HSE06 run on AlB2 [P6/mmm, no. 191], under uniaxial strain of +1% in the [0001] direction, other dimensions fixed finished: calculated bandgap energy = 0.00 eV
PBEsol+DMFT run on MnCo4InGa2 [Pmmm, no. 47] finished: calculated bandgap energy = 0.00 eV